| formula | space group | functional | result |
|---|---|---|---|
| Ce(HCO2)3 | R3m | r2SCAN+U | rms displacement at 298 K (O, c) 0.107 Å; rms displacement at 298 K (O, perpendicular to c) 0.128 Å |
| CaAlAsO | P63mc | DFT-r2SCAN | rms displacement at 298 K (Ca, c) 0.101 Å; rms displacement at 298 K (Ca, perpendicular to c) 0.087 Å; rms displacement at 298 K (Al, c) 0.080 Å; rms displacement at 298 K (Al, perpendicular to c) 0.084 Å; rms displacement at 298 K (As, c) 0.090 Å; rms displacement at 298 K (As, perpendicular to c) 0.077 Å |